DFT results

Q: What does PET-OMat-S (machine-learned potential) give for SnB2TiS6 [R-3, #148]?
A: The lowest optical phonon frequency at Γ (imaginary shown as negative) is 37.29 cm^-1.

Task: estimate the r²SCAN result for Cu2Ge [Fm-3m].
Answer: lowest optical phonon frequency at Γ (imaginary shown as negative) 143.4 cm^-1